Simulation summary

Task: estimate the DFT-LDA result for HgCdSeTe (space group R3m) (remark: without LO-TO splitting).
Answer: highest zone-center phonon frequency 169 cm⁻¹

Q: What does r2SCAN meta-GGA give for Ga2PAs (space group Cm)?
A: The mean distance from the Ga site to its 4 nearest neighbours is 2.406 Å.

Q: What does RPBE give for an isolated sheet of PbSe?
A: The electron affinity is 3.12 eV.

Task: estimate the DFT (PBE) result for WMoO6 (space group P21).
Answer: volume 14.4 Å³ per atom